Calculated properties

Q: What does PBE0@PBE give for the O2Zr (100) surface (space group P42/nmc) (3.6 Å film)?
A: The CBM depth below vacuum is 1.5 eV.
Experimentally, O2Zr (phase not stated) has an electron affinity of 2.07 eV.

Task: estimate the DFT (PBE) result for a (001) film of NaCl (about 14 Å thick, with K for the outermost Na).
Answer: ionization energy 5.5 eV